Simulation summary

Q: What does ωB97X-D3(BJ) give for gaseous Cu(Me-amd) (Me-amd: N,N'-dimethylacetamidinate)?
A: The dipole moment μ is 0.59 D.

Task: estimate the detailed balance with unit sticking on rev-vdW-DF2 result for CH<sub>3</sub>CH<sub>2</sub>CH<sub>2</sub>CH<sub>3</sub> on Ir(111) (remark: this method missed its lab check on binding energies).
Answer: log10(k<sub>d</sub>/s⁻¹) for desorption at 200 °C 10.3, log10(k<sub>d</sub>/s⁻¹) for desorption at 300 °C 11.2 and log10(k<sub>d</sub>/s⁻¹) for desorption at 400 °C 11.8

Task: estimate the r²SCAN+rVV10 result for a polar o-phase (Pca21) HfO<sub>2</sub> (101) film with 8 layers of metal ions and vacuum on both sides (polar axis c, with 3 NH3 taken up on each face per 36 Å² cell) (remark: not checked against measurements; it may have no barrier to the lower form; only metastable).
Answer: average bond length in cation layer 1 from the positive polar surface 2.111 Å, average bond length in cation layer 2 from the positive polar surface 2.119 Å, average bond length in cation layer 3 from the positive polar surface 2.125 Å, average bond length in cation layer 4 from the positive polar surface 2.119 Å, average bond length in cation layer 5 from the positive polar surface 2.120 Å and average bond length in cation layer 6 from the positive polar surface 2.121 Å

Task: estimate the r2SCAN result for HfO<sub>2</sub> (Pca2₁) doped with Ce at 6.25% of the cation sublattice ((111) film at -1% biaxial strain, one quasi-random Hf30Ce2O64 cell) (remark: not checked against measurements).
Answer: average low-frequency dielectric constant at constant strain 22.2, through-thickness static dielectric constant at fixed strain 23.1, tr(ε<sub>∞</sub>)/3 4.86, static dielectric constant for E ∥ a (long axis), clamped cell 19.7, static relative permittivity ε<sub>r</sub> along the b axis at constant strain 24.0 and low-frequency dielectric constant along [001], the polar axis, at constant strain 23.0

Task: estimate the B2GP-PLYP-D3(BJ)//ωB97X-D3(BJ) result for the ClO<sub>2</sub>F⁺ (weakly bound adduct) + O⁻ channel in electron-impact dipolar dissociation of gas-phase ClO<sub>3</sub>F (remark: not checked against measurements).
Answer: thermochemical reaction threshold ΔE(0 K) 12.92 eV

Task: estimate the PBEsol result for diffusion of interstitial manganese in beta-Ga<sub>2</sub>O<sub>3</sub> in C2/m (path: the lowest for long-range travel along one line, charge +2) (remark: a rival form or path lies close; the supercell may bias an open shell's anisotropy; not checked against measurements).
Answer: lowest principal value of the elastic dipole difference, saddle point minus orientation-averaged ground state (positive = expansive) -15.3 eV, second-largest eigenvalue of the migration dipole tensor P<sub>sad</sub> − ⟨P<sub>gs</sub>⟩, ground state averaged over its orientations, positive sign for dilation -2.9 eV and max. principal value of the migration dipole tensor, transition state minus orientational average of the ground state (> 0 for expansion) 5.1 eV

Task: estimate the CCSD(T)//ωB97X-D3(BJ) result for the electron-induced loss of a singly charged chlorine cation from gas-phase ZnCl<sub>2</sub>(CO) leaving neutral ZnCl(CO) and 2 free electrons (remark: not checked against measurements; a ligand is only loosely held, with no true bond).
Answer: thermochemical reaction threshold ΔE(0 K) 17.47 eV

Q: What does r2SCAN give for hexagonal GaN (P63mc) in which Zn substitutes for 2.08% of the Ga (dopant concentration 9.2×10²⁰ cm⁻³) (periodic array of neutral dopants, at the undoped r2SCAN lattice, no spin-orbit coupling) (remark: not checked against measurements)?
A: The number of valence-band holes per acceptor is 1.

Task: estimate the r²SCAN on r²SCAN+rVV10 geometries result for a C atom (bonded to H, O and 2 C) of intact adsorbed iPrOH on monoclinic ZrO<sub>2</sub>(-111) hydroxylated to 4.5 bridged OH groups/nm² (coverage 0.75 per nm²) (remark: a bond of the surface opens).
Answer: Bader charge on C in the ground state 0.49 e, final-state Bader charge of C, including the core-hole charge -0.57 e and adsorbate Bader electron gain in the core-hole state (overstates charge transfer) 0.16

Task: estimate the PBE0-D3(BJ)//ωB97X-D3(BJ) result for the gas-phase ion-pair formation e⁻ + SiHClBr2 → SiClBr2⁺ + H⁻ + e⁻ (remark: not checked against measurements).
Answer: thermochemical reaction threshold ΔE(0 K) 10.75 eV

Task: estimate the r2SCAN result for an O atom (bonded to 3 Zn; 2.60 Å from the defect) at interstitial H (charge -1; as H on metal; nearest metals Zn at 1.6 Å, Zn at 1.8 Å, Zn at 2.6 Å, Ga at 2.9 Å and Zn at 3.2 Å) in amorphous Ga-Zn-O with Ga:Zn = 1:5 (remark: such values missed their lab check; a learned potential made the glass; usually not the lowest form at this charge).
Answer: ¹⁷O quadrupole coupling constant (C_Q) 4.27 MHz and asymmetry parameter η of the electric field gradient tensor 0.12

Task: estimate the RPBE at r²SCAN's lattice result for Si on Ga's site next to a vacancy of In in InGaZnO4 in P2/m (Ga and Zn ordered in rows, charge -2, C1 symmetry, local vibrational mode: the 3rd highest of 4) (remark: its lab check passed, but had no case like this).
Answer: wave number within the harmonic approximation 817 cm-1